| compound | space group | case | theory | computed band-gap energy [eV] | expt. |
|---|---|---|---|---|---|
| GeSiC | No. 156 | 6 GPa | HSE12s+SOC | 0.0 | - |
| PbGeSi4 | No. 156 | - | HSE | 0.0 | - |
| Sb4AlN5 | No. 160 | same cell size and shape as In4AlN5 | r²SCAN+D3(BJ) | 0.0 | - |
| calcium cadmium arsenide Ca4CdAs | No. 123 | - | HISS | 0.0 | - |
| cubic ZrC | - | - | r²SCAN+rVV10 | 0.0 | - |
| scandium gallium aluminum nitride ScGa2AlN4 | No. 38 | uniaxially strained by -0.75% along [100] | GW (G0W0 from r²SCAN) | 3.7 | - |
| MgZnS2 | R3m | - | HSE | 3.7 | - |
| gallium nitride GaN | - | +2% isotropic strain within the (11-20) plane | AM05 | 1.7 | unstrained GaN (hexagonal, P63mc): band gap 3.45 eV |
| calcium gallium aluminum telluride CaGaAlTe4 | No. 125 | - | HSE | 1.5 | - |
| ordered Hf0.5Zr1.5Zn | No. 99 | same cell size and shape as HfZr3Au2 | r²SCAN+SOC | 0.0 | - |
| ordered HgSe0.5S0.5 | No. 1 | - | SCAN+rVV10 | 1.5 | - |
| Lu6Al2O | Fm-3m | - | vdW-DF-cx | 0.0 | - |